* CH3Cl on the (101) face of low-cristobalite SiO2 bearing 4.9 single silanol groups per nm², adsorbed as the whole molecule, 0.61 per square nanometre: r2SCAN+rVV10 shortest O-H···Cl hydrogen bond length, from surface H to acceptor Cl 2.19 Å, largest Δr(C–Cl) upon adsorption 0.012 Å, largest Δr(C–H) upon adsorption 0.002 Å